Crystal  Symmetry  System  Method  Result
CrB4  Immm  (011) surface, ending in B over Cr and, on the other side, ending in B over B  DFT (r2SCAN)  average surface energy 3.32 J/m2; isotropic part of the mean tensile surface stress 1.6 N/m
MgMnIn4Se8  R3m, No. 160  (0001) facet, terminated by 2.5 Se (out of 4 Se), with 3 In beneath and, on the other side, terminated by 1.5 Se (out of 4 Se), with In beneath  r2SCAN+rVV10  average surface energy 0.76 J/m2; isotropic part of the mean tensile surface stress 0.2 N/m
Ti5Ga2C3  R-3m  (0001) surface, ending in Ti over C and, on the other side, ending in Ga over Ti and C  DFT (r2SCAN)  average surface energy 2.22 J/m2; isotropic part of the mean tensile surface stress 1.4 N/m
CaPd2P2  I4/mmm, No. 139  (001) facet, P-terminated, with Ca beneath and, on the other side, terminated by 2 Pd, with P beneath  DFT (r2SCAN)  average surface energy 0.99 J/m2; isotropic part of the mean tensile surface stress 1.4 N/m
ordered Ba0.25Sr0.75Cu  P3m1, No. 156  (0001) facet, Ba-terminated, with 2 Cu beneath and, on the other side, Sr-terminated, with 2 Cu, Sr and Sr beneath  r2SCAN+rVV10  average surface energy 0.37 J/m2; cleavage energy Ecl 45.9 meV/Å²; isotropic part of the mean tensile surface stress -0.2 N/m
Zr3C2S  P6_3/mmc, No. 194  (10-11) facet, terminated by S (out of CS), with Zr (out of 3 Zr), Zr, C (out of CS), Zr, C, CS and 3 Zr beneath and, on the other side, Zr-terminated, with C, S (out of CS), 2 Zr (out of 3 Zr), Zr, C (out of CS) and C beneath  DFT (r2SCAN)  average surface energy 2.11 J/m2; isotropic part of the mean tensile surface stress 2.3 N/m
ordered Mg0.75Cd0.25Te  P-43m, No. 215  (110) facet, Mg2Te2-terminated, with MgCdTe2 beneath and, on the other side, MgCdTe2-terminated, with Mg2Te2 beneath  r2SCAN+rVV10  average surface energy 0.45 J/m2; isotropic part of the mean tensile surface stress 0.2 N/m
Co4Ni3  Immm  (001) surface, ending in Ni over Co, Ni, Co and Ni and, on the other side, ending in Co over Co  DFT (r2SCAN)  average surface energy 2.63 J/m2; isotropic part of the mean tensile surface stress 1.5 N/m